DFT results

Crystal; Symmetry; Theory; Result
anti-ThCr2Si2-type Ce₂BiO₂; -; r2SCAN; "mean Bader charge (Ce) 1.95 e; mean Bader charge (Bi) -1.26 e; mean Bader charge (O) -1.33 e"
Sc₆AsP₃S₂; C2/m; r2SCAN; "mean Bader charge (Sc) 1.69 e; mean Bader charge (As) -1.70 e; mean Bader charge (P) -1.83 e; mean Bader charge (S) -1.49 e"